Computed values

* (331)-oriented FeCo₂Zn surface in No. 225: DFT-r2SCAN surface energy σ 2.31 J m⁻²
* (001)-oriented LiBe₄H₅(BH₄)₄ surface in No. 129: DFT-r2SCAN surface energy σ 0.02 J m⁻²
* (001)-oriented AgAuNb₄Br₄F₂₄ surface in No. 2: r2SCAN+rVV10 surface energy σ 0.12 J m⁻²
* Mn5SiO12 in Cmmm, (110) surface: DFT-r2SCAN surface energy σ 1.47 J m⁻²
* (110)-oriented BaTcO₃ surface in No. 221: DFT-r2SCAN surface energy σ 1.49 J m⁻²
* Ru2B3 in P63/mmc, (10-13) surface: DFT-r2SCAN surface energy σ 2.88 J m⁻²
* (102)-oriented Nb₃C₂ surface in No. 70: DFT-r2SCAN surface energy σ 2.47 J m⁻²
* (120)-oriented CaCo₄N₄ surface in No. 87: DFT-r2SCAN surface energy σ 0.69 J m⁻²